YMn2Si2 (I4/mmm), (001) surface by r2SCAN => surface energy σ 1.9 J/m²
Mo5Mn6Si8 (Pnma), (001) surface by r2SCAN => surface energy σ 2.1 J/m²
Cs2PbCdO4 (cesium lead cadmium oxide) (#82), (301) surface by r2SCAN (remark: may be polar) => surface energy σ 0.5 J/m²
antifluorite Li2S (Fm-3m), (110) surface by r2SCAN => surface energy σ 0.5 J/m²
Sc4As3 (scandium arsenide) (#62), (103) surface by r2SCAN+rVV10 => surface energy σ 1.4 J/m²
Ti9In3O2 (titanium indium oxide) (#12), (201) surface by r2SCAN => surface energy σ 1.7 J/m²
hexagonal Mn3Sn, (11-20) surface by r2SCAN => surface energy σ 1.2 J/m²
Li4Ca7LaNi4N8 (#81), (201) surface by r2SCAN => surface energy σ 1.0 J/m²
Al2Ge2O7 (#10), (10-1) surface by r2SCAN => surface energy σ 1.2 J/m²
Cr6Co3NiSi2C2 (#46), (110) surface by r2SCAN => surface energy σ 2.4 J/m²
Hf2Mn3Si (P63/mmc), (20-23) surface by r2SCAN => surface energy σ 2.4 J/m²
MnAl3N4 (manganese aluminum nitride) (#8), (001) surface by r2SCAN (remark: may be polar) => surface energy σ 2.1 J/m²